First-principles data

Formula & Space group & Case & Theory & Result \\
\hline
GeSb$_2$Te$_4$ & - & ultrathin sheet, +1.5% biaxial strain in its plane & PBE & strain energy E$_s$ 2.907 meV per atom; mean in-plane stress (σ$_{xx}$ + σ$_{yy}$)/2 (negative in compression) 1.515 N/m \\
Sn$_2$SiGe$_3$ & Imm2 & +1% biaxial strain in the (001) plane & PET-OMat-S (machine-learned potential) & strain energy E$_s$ 1.380 meV per atom; mean in-plane stress σ$_∥$ (positive = tensile) 0.800 GPa \\
monoclinic Li$_2$ZrO$_3$ & C2/c & +3% biaxial strain in the (001) plane & MACE-MPA-0+D3(BJ) (machine-learned potential) & strain energy E$_s$ 12.39 meV per atom; mean in-plane stress σ$_∥$ (positive = tensile) 6.216 GPa \\
Hg2STe & P3m1 & +1% biaxial strain in the (0001) plane, other dimensions held & PBEsol & strain energy E$_s$ 1.853 meV per atom; mean in-plane stress σ$_∥$ (positive = tensile) 0.998 GPa \\
intermetallic AuCuSn$_8$ & C222 & -2% uniaxial strain along [100] & MACE-MPA-0 (machine-learned potential) & strain energy E$_s$ 1.221 meV per atom; uniaxial normal stress (compression negative) -0.766 GPa \\
Hf9W4S & P63/mmc & +2% biaxial strain in the (0001) plane & MACE-MPA-0 (machine-learned potential) & strain energy E$_s$ 9.347 meV per atom; mean in-plane stress σ$_∥$ (positive = tensile) 3.821 GPa \\
W3Mn3Pt2 & P-6m2 & +3% biaxial strain in the (11-20) plane, other dimensions held & PET-OMat-S (machine-learned potential) & strain energy E$_s$ 23.19 meV per atom; mean in-plane stress σ$_∥$ (positive = tensile) 5.984 GPa \\
scandium zinc aluminum oxide (ScZnAlO$_4$) & R3m & -1.5% biaxial strain in the (0001) plane & PET-OMat-S (machine-learned potential) & strain energy E$_s$ 4.716 meV per atom; mean in-plane stress σ$_∥$ (positive = tensile) -4.636 GPa \\
SnSiGe2 & P-4m2 & -1% uniaxial strain along [100] & PET-MAD-S 1.6 (machine-learned potential) & strain energy E$_s$ 0.773 meV per atom; uniaxial normal stress (compression negative) -0.974 GPa \\
scandium lead tantalum oxide (ScPb$_2$TaO$_6$) & Amm2 & +3% biaxial strain in the (100) plane & SevenNet-0+D3(BJ) (machine-learned potential) & strain energy E$_s$ 12.18 meV per atom; mean in-plane stress σ$_∥$ (positive = tensile) 4.174 GPa \\
hafnium chloride (HfCl$_4$) & P2/c & +1.5% biaxial strain in the (001) plane, other dimensions held & LDA & strain energy E$_s$ 1.190 meV per atom; mean in-plane stress σ$_∥$ (positive = tensile) 0.462 GPa \\
tetragonal SrSnO$_3$ & - & +3% biaxial strain in the (100) plane, other dimensions held & SevenNet-l3i5 (machine-learned potential) & strain energy E$_s$ 24.62 meV per atom; mean in-plane stress σ$_∥$ (positive = tensile) 8.911 GPa \\
Pt$_3$Se$_4$Te$_2$ & - & ultrathin sheet, -1% biaxial strain in its plane & PET-OMat-S (machine-learned potential) & strain energy E$_s$ 2.100 meV per atom; mean in-plane stress (σ$_{xx}$ + σ$_{yy}$)/2 (negative in compression) -2.372 N/m \\
intermetallic Ru$_6$Ir & P$\bar{3}$m1 & -0.8% biaxial strain in the (10-10) plane & GFN1-xTB (tight binding) & strain energy E$_s$ 2.361 meV per atom; mean in-plane stress σ$_∥$ (positive = tensile) -3.887 GPa \\
titanium carbide (Ti$_8$C$_5$) & R$\bar{3}$m & +1.5% uniaxial strain along [0001], other dimensions held & PET-OMAD-S (machine-learned potential) & strain energy E$_s$ 2.507 meV per atom; uniaxial normal stress (compression negative) 4.370 GPa \\
Si3Ge5 & Cm & +1% biaxial strain in the (001) plane & PBEsol & strain energy E$_s$ 2.125 meV per atom; mean in-plane stress σ$_∥$ (positive = tensile) 1.559 GPa \\